Computed values

Q: What does r2SCAN give for the Al_Si defect (next to 3 Co, 1 Ni and 1 Si) in HfCoNiSi2 [C2/m] (substituted fraction x = 1/12)?
A: The mean density of states in a window of roughly ±0.4 eV centred on E_F is 0.589 states/eV per atom.

Task: estimate the vdW-DF result for PtAuSn8 [C2].
Answer: mean density of states in a window of roughly ±0.4 eV centred on E_F 0.408 states/eV per atom

Task: estimate the PBE+D3(BJ) result for the V_Ta (q = 0) defect in TaMoS2Se2 [P3m1] (24-site supercell) (remark: doubtful: the average over energy may be far from the value at the Fermi level itself, and can even change the other way).
Answer: mean density of states in a window of roughly ±0.4 eV centred on E_F 0.256 states/eV per atom

Q: What does PBE give for Hf3Ti2N5 [C2/m]?
A: The mean density of states in a window of roughly ±0.4 eV centred on E_F is 0.390 states/eV per atom.

Q: What does PBEsol give for the Zr_Sc defect in ScS [Immm] (12.5% Zr-doped, under -0.75% (110) epitaxial strain)?
A: The mean density of states in a window of roughly ±0.4 eV centred on E_F is 0.505 states/eV per atom.

Q: What does PBE+D4 give for the P_i (q = 0) defect in P [Cmce] (48-site supercell)?
A: The mean density of states in a window of roughly ±0.4 eV centred on E_F is 0.128 states/eV per atom.

Q: What does LDA give for the Cu_Co defect in RuCo2NiSi8 [P4/mmm] (substituted fraction x = 1/4)?
A: The mean density of states in a window of roughly ±0.4 eV centred on E_F is 0.311 states/eV per atom.

Q: What does BLYP give for the Ge_Al defect (next to 6 Al, 4 Cu and 4 Ru) in Ru2Cu3Al5 [C2/m] (doped with 20% germanium)?
A: The mean density of states in a window of roughly ±0.4 eV centred on E_F is 0.290 states/eV per atom.

Q: What does rev-vdW-DF2 give for the V_S (q = 0) defect (site 1 of 4) in Mo3SnS8 [P-6m2] (36-site supercell)?
A: The mean density of states in a window of roughly ±0.4 eV centred on E_F is 0.181 states/eV per atom.

Q: What does r²SCAN+rVV10 give for TaNb3PN3 [Pm] (remark: doubtful: the average over energy may be far from the value at the Fermi level itself, and can even change the other way)?
A: The mean density of states in a window of roughly ±0.4 eV centred on E_F is 0.123 states/eV per atom.

Task: estimate the rev-vdW-DF2 result for the Si_Co (q = 0) defect (site 2 of 2) in Co3NiSi8 [I4/mmm] (24-site supercell).
Answer: mean density of states in a window of roughly ±0.4 eV centred on E_F 0.277 states/eV per atom

Q: What does PBE give for PdCo3Ni3AgIn4 [Pm]?
A: The mean density of states in a window of roughly ±0.4 eV centred on E_F is 0.961 states/eV per atom, the spin polarisation in the vicinity of the Fermi level is -39.70 % and the largest local spin magnetic moment μ_spin is 1.526 Bohr magnetons.